First-principles data

| compound | symmetry | case | theory | result |
|---|---|---|---|---|
| NbRhSb | F-43m | (110) face, film thickness 8.7 Å | DFT (PBEsol) | ionization potential 4.6 eV |
| In5Al | Fmmm | neutral In vacancy (10-fold site), simulation box of 24 atoms | hybrid DFT (HSE06) | density of states within about 0.4 eV of the Fermi level 0.426 states/eV per atom |